Computed values

r2SCAN run on Ti4FeRh3 (P4/mmm) finished: energy of formation = -0.67 eV per atom